Computed values

Within DFT-PBEsol, Mo3Ta4 (P6/mmm) is found to have a lowest zone-center optical phonon frequency (negative if imaginary) of 90.90 cm^-1.